Calculated properties

Ta₃B₄ (Immm)
functional: DFT (r2SCAN)
remark: not checked against measurements
electron-phonon coupling constant λ: 0.367
transport electron-phonon coupling constant λ_tr (along a): 0.360
transport electron-phonon coupling constant λ_tr (along b): 0.383
transport electron-phonon coupling constant λ_tr (along c): 0.380
logarithmic average phonon energy ω_log: 30.0 meV